Calculated properties

DD-RSH-CAM with spin-orbit coupling run on HgGe2O5 [P-1] finished: calculated excess of the least direct gap over the band gap by DD-RSH-CAM = 0.36 eV
DD-RSH-CAM with spin-orbit coupling run on ThOS [P4/nmm] finished: calculated excess of the least direct gap over the band gap by DD-RSH-CAM = 0.00 eV
DD-RSH-CAM with spin-orbit coupling run on Ge2Se3 [P21/c] finished: calculated excess of the least direct gap over the band gap by DD-RSH-CAM = 0.00 eV
DD-RSH-CAM with spin-orbit coupling run on KAg2SbS4 [I-42m] finished: calculated excess of the least direct gap over the band gap by DD-RSH-CAM = 0.83 eV